DFT results

We ran r2SCAN meta-GGA on LuGaWO6 in P312 and found that its formation energy is -2.68 eV/atom.
We ran GGA-PBE on tetragonal NaMnSe2 in I-42d, tetragonal and found that its maximum local magnetic moment is 3.28 μB, its saturation magnetisation μ_0M_s is 0.00 T, its magnitude of the spin polarization at the Fermi level is 0.0 % and its FM stabilisation energy against the most favourable competing order is -59 meV per magnetic atom.
When orthorhombic PtSi in Pnma, orthorhombic is calculated with GGA-PBE, the computed E_gap is 0.00 eV. In experiments on it, the band gap is 0 eV (B31, a metal, no gap).
We ran PBEsol against the same mixture on orthorhombic Ni3Sb in Pmmn, orthorhombic (compare: mixture) and found that its formation energy with respect to competing phases (PBEsol) is -27 meV per atom.
We ran r2SCAN with spin-orbit coupling on trigonal BiTeI in P3m1, trigonal and found that its VBM spin splitting (r2SCAN) is 246 meV, its valence-band-edge Rashba constant calculated with r²SCAN is 2.70 eV Å, its fraction of the valence-band-edge spin texture along a single axis (r2SCAN) is 50 %, its conduction-band-edge spin splitting calculated with r²SCAN is 349 meV and its α_R (CBM, r2SCAN) is 3.81 eV Å.
We ran r2SCAN+rVV10 on rhombohedral TlBiTe2 in R-3m, rhombohedral and found that its bulk modulus B is 35 GPa.
We ran DD-RSH-CAM with spin-orbit coupling on monoclinic K2BaSrAs2 in P21/m, monoclinic and found that its computed DD-RSH-CAM minimum direct gap minus fundamental gap is 0.05 eV.
When rock salt NpBi is calculated with GGA-PBE, the V/N is 33.2 Å³ per atom.